At the rVV10 level, VS2 (space group R-3m) (remark: not the ground state; doubtful) shows a density of states within about 0.2 eV of the Fermi energy of 0.769 states/eV per atom and an average Fermi velocity of 2.907 10⁵ m/s.

At the optB86b-vdW level, In4SeS2 (space group R-3m) (remark: doubtful) shows a density of states within about 0.2 eV of the Fermi energy of 0.389 states/eV per atom.

At the MS-B86bl level, tetragonal zinc silicide Zn8Si (space group I4/mmm, tetragonal) (remark: doubtful: the k-mesh, or the interpolation on it, may be too coarse) shows a density of states within about 0.2 eV of the Fermi energy of 0.267 states/eV per atom.

At the r2SCAN+D3(BJ) level, trigonal C1 Ta1 Te2 V1 (space group P3m1, trigonal) (lattice fixed to that of VTaCSe2) shows a density of states within about 0.2 eV of the Fermi energy of 0.324 states/eV per atom.